Heusler Co2TiAl (space group No. 225) / DFT-PBEsol / total magnetic moment per atom: 0.24 Bohr magnetons per atom [lab value: saturation moment per atom = 0.175 μB (L2_1)]